DFT results

wurtzite gallium(III) nitride [P6₃mc, No. 186], Au-on-Ga substitution (Au_Ga), charge +1, 3 unpaired electrons, no free-carrier scattering, 1e20 defects/cm³, averaged over directions by HSE06 (partly with r2SCAN force constants) + T-matrix and Boltzmann transport (remark: the same calculation in r2SCAN missed its lab check on dopants that give free carriers; the defect's scattering is probably a little low; leaves out scattering by the defect's spin or reorientation; from a small supercell, whose images affect the defect strongly) → lattice thermal conductivity at 300 K (free paths limited by boundaries to 20 nm) 16.3 W/(m K), lattice thermal conductivity at 300 K (free paths limited by boundaries to 100 nm) 33.1 W/(m K), lattice thermal conductivity at 300 K (free paths limited by boundaries to 1000 nm) 52.8 W/(m K)
gaseous MoFCl, name: chlorofluoromolybdenum by binary-encounter-Bethe (BEB) theory on Hartree-Fock orbitals with an ωB97M-V threshold (remark: not checked against measurements; Hartree-Fock's electronic state may differ from DFT's) → peak total electron-impact ionization cross section 8.64 Å², electron energy at the peak of the ionization cross section 80 eV
c-Ge (Fd-3m) containing 1.4×10²¹ Si atoms per cm³ on lattice sites (3.12 at.%), periodic array of neutral dopants, at the undoped r2SCAN lattice, no spin-orbit coupling, conduction band edge taken at L by r2SCAN (remark: not checked against measurements) → calculated gap between the doped cell's filled and empty bands (at the sampled k-points) 0.446 eV
amorphous indium zinc oxide (1:1 In:Zn) with one O replaced by N, at an O site originally bonded to In at 2.08 Å, In at 2.12 Å, In at 2.15 Å, Fermi level at the conduction band minimum, against ½N2 and ½O2 by r2SCAN (remark: a learned potential made the glass; not checked against measurements, and a related check on crystals missed; one site in one model; may include the glass's own relaxation) → formation energy (charge -1) 4.31 eV
clean (110) surface of tungsten, reaction HfCp2Me2 → Hf(C5H5)2Me* + Me* (HfCp2Me2 = bis(cyclopentadienyl)dimethylhafnium), 1.13 nm² cell by rev-vdW-DF2//r2SCAN+rVV10 (remark: not checked against measurements) → reaction energy (from the separated reactants to the adsorbed products) -2.73 eV
amorphous indium-zinc oxide (1:3 In:Zn), In atom (bonded to 5 O; to 6 O without the defect; 2.56 Å from the defect) at an O vacancy (charge +2; the missing O was bonded to 1 In and 3 Zn; nearest metals Zn at 2.0 Å, Zn at 2.3 Å, In at 2.6 Å, Zn at 2.7 Å and Zn at 3.3 Å) by r2SCAN (remark: such values missed their lab check, which had only other elements; a learned potential made the glass) → quadrupole coupling C_Q of ¹¹⁵In 304 MHz, field-gradient asymmetry η 0.46
Si(NH₂)F₂-N(SiH₃)₂ + H₃PO₄ reaction in water (Si–N bond breaking, silicon nitride cluster model), 3 further explicit waters, etchant at 1 mol/L, associative path by PBE0-D3(BJ)/SMD//B3LYP-D4 (remark: this method missed its lab check; ωB97M-V's Si-N barriers are far below those from measured etch rates) → Gibbs energy barrier at 25 °C (largest rise from the reactants or any minimum reached first) 37.6 kJ/mol, log10 of the Eyring rate per bond in s⁻¹ (25 °C, 1 mol/L of etchant) 6.2
bare C54-TiSi2(001), surface Ti atom (bonded to 7 Si, and to O of the adsorbate; 0.1 Å below the adsorbate-free surface's top heavy atom) beside reacted O3 (split into 3 × O (on Si and Ti)), coverage 0.64 per nm² by r2SCAN+rVV10 (remark: the thin slab distorts; the surface is metastable, as it has a lower form; other products may be lower) → shortest bond length Ti-Si 2.52 Å, longest bond length Ti-Si 2.75 Å, bond length Ti-O (to the adsorbate) 2.17 Å
single H atom inserted into amorphous TiN, mean over cells, at the most stable site by r2SCAN (remark: a learned potential made the glass) → distance from H to the nearest host atom 1.88 Å, coordination number of H 3.5
amorphous In-Ga-Zn oxide (In:Ga:Zn = 2:1:3), Zn atom (neighbours O at 1.89, 1.96 and 2.16 Å; H at 1.69 Å; nearest metal Ga at 2.64 Å; 1.69 Å from the defect) at an O vacancy holding one H (charge 0; as H on metal; the missing O was bonded to 2 In, 1 Ga and 1 Zn; nearest metals Zn at 2.1 Å, In at 2.2 Å, In at 2.2 Å, Ga at 2.2 Å and Zn at 3.4 Å) by r2SCAN (remark: a learned potential made the glass; this form is never the stable one in HSE06) → net s spin on the atom (in its PAW sphere) 0.009 electrons, net p spin on the atom (in its PAW sphere) 0.015 electrons, net d spin on the atom (in its PAW sphere) 0.007 electrons
clean (0001) surface of cobalt, bis(ethylcyclopentadienyl)ruthenium adsorbed on a full inhibitor layer of bis(dimethylamino)dimethylsilane (bound by SiMe2(NMe2)2 → SiC6H17N2* + ½ H2; 0.7 per nm²), 1.47 nm² cell by transition-state theory on optB88-vdW//r2SCAN+rVV10 (remark: not checked against measurements; the inhibitors move aside, over an unknown barrier; with estimated vibrations) → Arrhenius activation energy of molecular desorption (250 °C) 0.78 eV, log10 of the rate constant of molecular desorption in s⁻¹ (150 °C) 8.9, log10 of the rate constant of molecular desorption in s⁻¹ (250 °C) 10.7, log10 of the rate constant of molecular desorption in s⁻¹ (350 °C) 11.9
dried amorphous SiO2, with strained, exposed Si and 1.4 free OH per nm², surface O atom (bonded to Si, and to Zr of the adsorbate; 0.6 Å below the adsorbate-free surface's top heavy atom) beside reacted ZrCp(NMe2)3 (split into C9H17N2Zr (on O) and C2H6N (on Si)), coverage 0.69 per nm² by PBEsol ΔSCF on r2SCAN+rVV10 geometries (remark: its lab check passed, but had no case like this; one small patch, and a learned potential made the glass; the surface is metastable, as it has a lower form; other products may be lower) → core-level O 1s binding energy (from the vacuum level of the adsorbate-free surface, calibrated to one measured line) 536.17 eV, core-level O 1s binding-energy shift (relative to the substrate's own line) -2.00 eV